DFT results

Calculations on solid Li2(hmds)2(C5H10O)2 (C5H10O has SMILES C1CCOCC1) (molecular crystal, space group P21/c, 4 formula units per primitive cell) with rev-vdW-DF2 yield a mean Li-O bond length of 1.939 Å, a mean bridged Li-Li distance of 2.440 Å, a mean Li-N bond length of 2.021 Å, a shortest intermolecular H-H contact of 2.17 Å, a shortest intermolecular C-H contact of 2.78 Å and a shortest intermolecular C-C contact of 3.57 Å.